{"formula": "BiAgCaSr", "sg": "F-43m", "xc": "r2SCAN meta-GGA", "volume per atom [Å3/atom]": 30.1}
{"formula": "ScCaBa2Sb2", "sg": "P-4m2", "xc": "r2SCAN-L", "volume per atom [Å3/atom]": 34.7}